- hexagonal niobium phosphide in P63/mmc, no. 194, started as wurtzite: DFT (r2SCAN) (remark: doubtful: it includes the strain energy of another functional's geometry) energy relative to the I41md structure 428.8 meV/atom